{"compound": "gaseous SbMe2(NEt2)", "system": "name: (diethylamido)dimethylantimony", "method": "G0W0@ωB97X-D3(BJ)//ωB97X-D3(BJ)", "remark": "not checked against measurements", "ionization energy of occupied level 14, counted from the highest, degenerate levels grouped [eV]": 17.1, "ionization energy of occupied level 15, counted from the highest, degenerate levels grouped [eV]": 18.9, "ionization energy of occupied level 16, counted from the highest, degenerate levels grouped [eV]": 20.6, "ionization energy of occupied level 17, counted from the highest, degenerate levels grouped [eV]": 21.9, "ionization energy of occupied level 18, counted from the highest, degenerate levels grouped [eV]": 22.5, "ionization energy of occupied level 19, counted from the highest, degenerate levels grouped [eV]": 22.8}
{"compound": "gaseous ZnH(NEtMe)", "system": "name: (ethylmethylamido)hydridozinc", "method": "G0W0@ωB97X-D3(BJ)//ωB97X-D3(BJ)", "remark": "not checked against measurements", "ionization energy of occupied level 14, counted from the highest, degenerate levels grouped [eV]": 21.3, "ionization energy of occupied level 15, counted from the highest, degenerate levels grouped [eV]": 24.0, "ionization energy of occupied level 16, counted from the highest, degenerate levels grouped [eV]": 27.1}